With rev-vdW-DF2, we obtain for the band of the Si-O stretch of OH bonded to Si (3 modes per cell) at the reacting site after the step O-HfCl3* + MeNH2 → O-HfCl2(NHMe)* + HCl (earlier: HfCl4 binds at O-H and loses Cl as HCl) on low-cristobalite SiO2(101) (single-silanol coverage: 4.9 nm⁻²) (cell covering 1.6 square nanometres) (remark: not checked against measurements; the product may have lower forms) an IR intensity per cell from the dynamic dipole normal to the surface of 73 km/mol.